Calculated properties

crystal	space group	case	theory	remark	trace of the relaxation volume tensor for q = -2, E_F at the VBM [Å3]	V_rel (q = -2, E_F = CBM) [Å3]	(dE_f/dε_∥)_min over orientations, (001) biaxial strain, tension positive, q = -2, E_F = E_VBM [meV/%]	maximum dE_f/dε over defect orientations for biaxial tensile strain in the (001) plane, q = -2, E_F at the VBM [meV/%]	strain sensitivity of the defect formation energy under [110] uniaxial tensile stress, signed minimum over orientations (q = -2, Fermi level at VBM) [meV/%]	upper limit over orientations of the formation energy vs. tensile strain slope, uniaxial stress along [110], charge -2, Fermi energy at the valence band edge [meV/%]
zinc-blende GaP	F-43m	Cd atom occupying a Ga lattice site next to a P vacancy, ground-state configuration in each charge state	DD-r2SCAN	the spin is unsure; not checked against measurements	-13.4	-7.7	9	241	-27	135